DFT results

Within DFT-r2SCAN, MoSi2 (C11b), (103)[010] symmetric tilt GB, P on Si site (one solute atom per 0.99 nm²) (remark: not checked against measurements) is found to have a Rice-Wang change in the work of separation per solute atom (negative if embrittling) (solute at its most stable site on either fracture surface) of -0.89 eV, a change in the work of separation per area (solute at its most stable site on either fracture surface) of -0.14 J/m² and a free-surface segregation energy from a substitutional site in bulk MoSi2 (negative if bound) (solute at its most stable site on either fracture surface) of -0.93 eV.

Within r2SCAN+rVV10//rev-vdW-DF2, the surface dissociation step CH3O* + * → HCHO* + H* on Ni/Si-terminated NiSi(111) (remark: the same calculation in rev-vdW-DF2 missed its lab check) is found to have an activation barrier from the adsorbed reactant of 1.59 eV.

The etch step *Mg + *OH + HCl(g) → *Mg-Cl + H2O(g) (HCl turning OH into H2O) on hydroxylated MgO(111), with 13.1 bridging OH per nm² (0.91 nm² cell) was studied in HSE06-D3(BJ)//r2SCAN+rVV10, where its calculated gap of the thin slab with its surface states (before the step) equals 3.80 eV, its highest occupied level of the slab (before the step, relative to vacuum) equals -4.52 eV, its lowest unoccupied level of the slab (before the step, relative to vacuum) equals -0.72 eV, its calculated gap of the thin slab with its surface states (after the step, with any gaseous product gone) equals 3.87 eV, its highest occupied level of the slab (after the step, with any gaseous product gone, relative to vacuum) equals -5.47 eV and its lowest unoccupied level of the slab (after the step, with any gaseous product gone, relative to vacuum) equals -1.61 eV.

An O atom (bonded to 2 Si at 1.63 to 1.65 Å with an angle of 153°; 3.2 Å from the defect's centre; 0.9 Å into the amorphous SiO2 from the interface) at an N dangling bond (backed by two Si) with Se in place of the N (charge 0; 2.1 Å into the amorphous SiO2 from the interface) in a stack of nitrided SiO2 on Si(001) was studied in HSE06 ΔSCF (remark: atoms' shifts narrowly missed their lab check; one small model of the interface), where its core-level O 1s binding-energy shift (relative to the same atom without the defect) equals 0.12 eV.

Within r2SCAN+rVV10, an S atom (bonded to H and C, and to Hf of the surface) of intact adsorbed EtSH on OH-terminated amorphous HfO2 (6.7 OH nm⁻²) (coverage 0.84 per nm²) (remark: one small patch, and a learned potential made the glass) is found to have a bond length S-H of 1.35 Å, a bond length S-C of 1.83 Å, a bond length S-Hf (to the surface) of 2.97 Å and a height above the adsorbate-free surface's top heavy atom of -0.9 Å.

Within LAK on r2SCAN geometries, an O atom (bonded to 1 Ga and 2 Zn; 3.44 Å from the defect) at an O vacancy holding two H (charge +2; as one H on metal and a hydroxyl; the missing O was bonded to 2 In and 1 Ga; nearest metals Ga at 1.9 Å, In at 2.0 Å, In at 2.3 Å, Ga at 3.3 Å and Zn at 3.6 Å) in melt-quenched amorphous InGaZnO4 (quench rate 3 K/ps) (remark: such values missed their lab check; a learned potential made the glass) is found to have a quadrupole coupling C_Q of ¹⁷O of -3.44 MHz.

the reactant complex of the gas-phase abstraction Ni(tmeda)Cl2 + CH3 → Ni(CH3N(CH2)CH2CH2N(CH3)CH3)Cl2 + CH4 (doublet; tmeda: tetramethylethylenediamine) was studied in ωB97X-D3(BJ) (remark: spin-contaminated), where its entropy at 298 K and 1 bar relative to the separated reactants equals -169.2 J/(mol K), its Ni-C distance (additional bond between the two reactants) equals 1.98 Å, its Ni-C Mayer bond order (additional bond between the two reactants) equals 0.87, its total Hirshfeld charge on the first reactant's atoms equals 0.00 e and its net spin population on the first reactant's atoms equals 1.29.

Within ωB97M-V//r2SCAN+rVV10 with a CCSD(T) cluster correction, the reaction O-H* + SiMe3(NMe2) + NH3 → O-SiMe3* + HNMe2 + NH3 (first ligand exchange) on α-cristobalite SiO2(101) with 4.9 single silanols per nm² (1.63 nm² cell) (remark: r2SCAN+rVV10 missed its lab check on barriers; the saddle covers only part of the step) is found to have an activation barrier (from the adsorbed state) of 0.79 eV, a transition-state energy (relative to the separated reactants) of -0.75 eV, a reverse barrier (from the adsorbed products) of 1.37 eV and an overall barrier (largest rise from any state to a later one, desorption included) of 1.19 eV.

Within DFT-PBEsol, a Zn_i center in cubic diamond (carbon) (neutral) (remark: from a small supercell, whose images affect the defect strongly) is found to have a distance from Zn to C (the nearest C) of 1.71 Å, a stretching force constant between Zn and C (the nearest C) of 28.5 eV/Å², a distance from Zn to C (the 2nd nearest C) of 1.73 Å, a stretching force constant between Zn and C (the 2nd nearest C) of 29.4 eV/Å², a distance from Zn to C (the 3rd to 4th nearest C) of 1.79 Å and a stretching force constant between Zn and C (the 3rd to 4th nearest C) of 21.7 eV/Å².

The N_i–P_Cu defect pair in cubic copper [No. 225] (108-site supercell, 3.34 Å apart, sharing 3 host neighbours, N beside 6 Cu) was studied in PBEsol on rescaled r2SCAN geometries (remark: not checked against measurements; may not be converged with the k-mesh), where its binding energy (positive if they attract) equals -0.052 eV.

the Σ9 (111)/(-1-15)[1-10] asymmetric tilt grain boundary in bcc Mo was studied in DFT-PBEsol (remark: the same calculation in r2SCAN missed its lab check), where its grain boundary energy equals 2.226 J/m².

the isolated neutral Sr–Hg diatomic system (lowest electronic state found, spin-unrestricted) was studied in scalar-relativistic MP2 (remark: unlike r2SCAN's), where its net number of unpaired spins (0.6 Å apart) equals 2 and its net number of unpaired spins (2.4 Å apart) equals 0.00.

The reaction Si(nPr)(OMe)3 → C6H15O3Si* + H* (by C-H scission; Si(nPr)(OMe)3 = trimethoxy(propyl)silane) on clean (0001) surface of ruthenium (1.01 nm² cell) was studied in r2SCAN+rVV10 (remark: not checked against measurements), where its reaction energy (from the separated reactants to the adsorbed products, with the surface annealed) equals -2.33 eV.

the gas-phase dissociation BMe3(AsH3)⁺ → BMe3 + AsH3⁺ was studied in ωB97M-V//ωB97X-D3(BJ) (remark: not checked against measurements), where its dissociation energy at 0 K equals 0.74 eV.

SiBr2Cl2* → SiBrCl2* + Br* on C49 TiSi2(021) (Si-terminated, a < c < b setting) was studied in rev-vdW-DF2 (remark: this method missed its lab check; the saddle is mainly another motion than the bond's breaking), where its activation barrier from the adsorbed reactant equals 0.49 eV and its energy of the transition state relative to the gas-phase reactant equals 0.08 eV.

Within RPBE//r2SCAN+rVV10, the reaction SiHCl3(g) → SiHCl2* + Cl* (dissociative adsorption; SiHCl2 goes to the C atom and Cl to the Si atom) at the two atoms of one dimer (bare Si and bare C) on Si(001)-(2×1):H surface, apart from the reacting sites (2.36 nm² cell) (remark: r2SCAN+rVV10 missed its lab check on barriers) is found to have an activation barrier (from the adsorbed state) of 0.41 eV, a transition-state energy (relative to the separated reactants) of 0.65 eV, a reverse barrier of 1.93 eV and an overall barrier (largest rise from any state to a later one) of 0.65 eV.

An In atom (bonded to 6 O at 2.08 to 2.32 Å) in amorphous indium gallium oxide with an atomic In:Ga ratio of 3:1 (defect-free, quenched sample 4) was studied in r2SCAN with semicore states (remark: such values missed their lab check, which had only other elements; a learned potential made the glass), where its quadrupole coupling C_Q of ¹¹⁵In equals -175 MHz.

Within DFT-HSE06, the Mg_Al–H_i center in α-aluminum(III) oxide [No. 167] (charge +2, spin 1, about C1 symmetry, nucleus: O with 3 Al at 1.90 to 1.99 Å, with the most spin) is found to have a principal ¹⁷O hyperfine value (smallest in size) of 31.7 MHz, a principal ¹⁷O hyperfine value (middle in size) of 34.9 MHz, a principal ¹⁷O hyperfine value (largest in size) of -149 MHz and a core-polarization part of the isotropic ¹⁷O hyperfine coupling of 52.2 MHz.

Within DFT-HSE06, a Zr_Al center in monoclinic ScAl7N8 [No. 8] (an ordered alloy, on the 2a site with 4 N neighbours at a mean 1.91 Å, with the pure elements as reservoirs) (remark: a hybrid suits this metal reservoir poorly; not checked against measurements) is found to have a formation energy with Fermi level in mid gap of 0.17 eV, a most stable charge with Fermi level in mid gap of 1 e, a formation energy with Fermi level at valence band top (charge +1) of -2.52 eV, a formation energy with Fermi level at valence band top (charge 0) of 1.77 eV and a formation energy with Fermi level at valence band top (charge -1) of 6.51 eV.

The Al_Hf–Va_O center in monoclinic hafnium zirconate [No. 7] (polar orthorhombic phase, Hf and Zr in alternate (001) planes, charge +2, spin 1/2, on the O site with 2 Hf and 2 Zr at a mean 2.19 Å, about C1 symmetry, nucleus: Al with 6 O at 1.91 to 1.96 Å, part of the defect, 1.94 Å from the atom with the most spin) was studied in PBEsol on HSE06 geometries (remark: the isotropic part lacks core polarization), where its isotropic ²⁷Al hyperfine coupling a equals -22.0 MHz and its axial ²⁷Al hyperfine coupling b (A∥ = a + 2b) equals 0.74 MHz.

e + Ga(NCO) → Ga+ + NCO- + e (ion-pair production, gas phase) was studied in ωB97M-V//ωB97X-D3(BJ) (remark: not checked against measurements), where its thermochemical threshold energy at 0 K equals 7.03 eV.

Within r2SCAN on r2SCAN+rVV10 geometries, the reaction Si-N + H2O → Si-OH + H-N of one molecule with one Si-N bond in amorphous phase of Si2N2O (at one 1.79 Å bond picked for a low transition state, with the attacked Si bonded to 4 N, and the leaving N to 3 Si at angles of 93° and 156° to the bond) (remark: not checked against measurements; a learned potential made the glass) is found to have an energy of the molecule beside the bond before it reacts (relative to the free gas and the empty glass) of -0.22 eV.

The reaction P-O + HF → P-F + H-O of one molecule with one P-O bond in phosphosilicate glass with one P to eight Si (modelled as Si32P4O74) (at one 1.58 Å bond picked for a low transition state, with the attacked P bonded to 4 O, and the leaving O to 1 P and 1 Si at an angle of 137° to the bond) was studied in rev-vdW-DF2 on r2SCAN+rVV10 geometries (remark: not checked against measurements; the glass is a bond-switching model), where its energy of the molecule beside the bond before it reacts (relative to the free gas and the empty glass) equals -0.66 eV.

the gas-phase dissociative electron attachment e⁻ + ZrCl3(NMe2) → ZrCl3 + NMe2⁻ was studied in ωB97M-V//ωB97X-D3(BJ) (remark: not checked against measurements), where its thermochemical threshold energy at 0 K equals 3.35 eV.